Formula & Space group & Case & Method & Remark & Surface energy γ [J/m^2] \\
\hline
Au$_3$Cd$_2$ & C2/m & (0 0 1) face, d$_{slab}$ = 14.2 Å & PBE+D3 & doubtful: it includes the strain energy of another functional's geometry & 1.32 \\
ordered Sn$_{0.5}$Ge$_{0.5}$O$_2$ & Cmmm & (1 0 0) face, d$_{slab}$ = 6.5 Å & rigid-ion Morse (force field) & - & 2.00 \\
HfZr2N3 & I4/mmm & (001) surface, 13.7 Å film & WC & doubtful: it includes the strain energy of another functional's geometry & 1.73 \\
Al2PAs & R3m & (11-20) surface, 9.9 Å film & DFT-PBEsol & - & 0.89 \\
TiGe$_2$O$_6$ & C2 & (0 0 1) face, d$_{slab}$ = 5.9 Å & MS2 & doubtful: it includes the strain energy of another functional's geometry & 1.60 \\
chromium monosilicide (CrSi) & P2$_1$3 & (0 0 1) face, d$_{slab}$ = 6.8 Å & DFT-PBEsol & doubtful & 2.48 \\
hcp yttrium & P6$_3$/mmc & (11$\bar{2}$0) face, d$_{slab}$ = 9.0 Å & DFT-PBEsol & - & 1.12 \\
cubic scandium mononitride & - & (0 0 1) face, d$_{slab}$ = 15.8 Å & DFT-PBEsol & doubtful: it includes the strain energy of another functional's geometry & 1.38 \\